Computed values

HSE06 (free layers: 2, k points: 12, layers: 4) run on O/Au(111) adsorption system finished: O adsorption energy at 1/4 ML = 0.40 eV, change in work function at 1/4 ML = 0.74 eV